DFT results

When the substitutional-interstitial Zn-O pair (Zn on the Cu site) in copper (space group Fm-3m, cubic) (supercell: 108 sites, separation: 1.98 Å, shared host neighbors: none, Cu neighbors of O: 5) is calculated with r²SCAN, the change in the relaxation volume on pairing is -0.2 Å³, the largest displacement of a host atom is 0.19 Å, the Bader charge of Zn is 0.47 e, the shortest Zn-Cu distance is 2.43 Å, the displacement of Zn off the lattice site is 0.24 Å and the Bader charge of O is -1.18 e. We ran r²SCAN on the substitutional-interstitial Al-N pair (Al on the Mo site) in molybdenum (space group Im-3m, cubic) (108-site supercell, pair separation 2.37 Å, 2 common host neighbors, N coordinated by 5 Mo) and found that its change in the relaxation volume on pairing is 0.4 Å³, its largest displacement of a host atom is 0.34 Å, its Bader charge of Al is 1.15 e, its shortest Al-Mo distance is 2.75 Å, its displacement of Al off the lattice site is 0.02 Å and its Bader charge of N is -1.57 e. We ran r²SCAN on the Mo-O pair (Mo on Al's site and interstitial O) in Al (space group Fm-3m) (108-site supercell, 4.31 Å apart, sharing 1 host neighbour, O beside 4 Al) and found that its change in the relaxation volume on pairing is 0.4 Å³, its largest displacement of a host atom is 0.17 Å, its Bader charge of Mo is -2.11 e, its shortest Mo-Al distance is 2.69 Å, its displacement of Mo off the lattice site is 0.01 Å and its Bader charge of O is -1.86 e. When the interstitial O-O pair in rhodium (space group Fm-3m, cubic) (108-site cell, pair separation 2.23 Å, 2 common host neighbours, 4 Rh neighbours for each O) is calculated with r²SCAN, the change in the relaxation volume on pairing is -0.4 Å³, the largest displacement of a host atom is 0.32 Å, the Bader charge of O is -0.84 e and the shortest O-Rh distance is 1.88 Å. We ran r²SCAN on a pair of carbon and nitrogen interstitials in copper dialuminide (space group I4/mcm, tetragonal) (96-site supercell of the θ phase, d(C–N) = 2.78 Å, 2 host atoms adjacent to both, CN(C–Al) = 4, CN(N–Al) = 4) and found that its change in the relaxation volume on pairing is 2.0 Å³, its largest displacement of a host atom is 0.21 Å, its shortest C-Al distance is 1.93 Å and its shortest N-Al distance is 1.83 Å. We ran r²SCAN on the O_Ni–O_Ni pair (both O atoms off-center) in nickel monoaluminide (space group Pm-3m, cubic) (CsCl type structure, 108-site supercell, 2.64 Å apart, on lattice sites 2.86 Å apart, sharing no host neighbours, one O beside 1 Ni and 4 Al, one O beside 4 Al) and found that its change in the relaxation volume on pairing is -2.7 Å³, its largest displacement of a host atom is 0.30 Å, its Bader charge of O (the lower of its 2 distinct values) is -1.79 e, its Bader charge of O (the higher of its 2 distinct values) is -1.70 e, its shortest O-Ni distance is 1.97 Å and its displacement of O off the lattice site (the lower of its 2 distinct values) is 1.20 Å. When the substitutional In-Rh pair (both on Ag sites) in silver (space group Fm-3m, cubic) (2.74 Å pair in a 108-site cell, parent sites 2.90 Å apart, 4 host atoms common to both first shells) is calculated with r²SCAN, the change in the relaxation volume on pairing is 0.3 Å³, the largest displacement of a host atom is 0.04 Å, the Bader charge of In is 0.52 e, the shortest In-Ag distance is 2.88 Å, the displacement of In off the lattice site is 0.12 Å and the Bader charge of Rh is -0.30 e. When the interstitial O-O pair in ruthenium (space group P63/mmc, hexagonal) (96-site cell, pair separation 1.95 Å, 3 common host neighbours, 4 Ru neighbours for each O) is calculated with r²SCAN, the change in the relaxation volume on pairing is 1.3 Å³, the largest displacement of a host atom is 0.63 Å, the Bader charge of O is -0.92 e and the shortest O-Ru distance is 1.79 Å.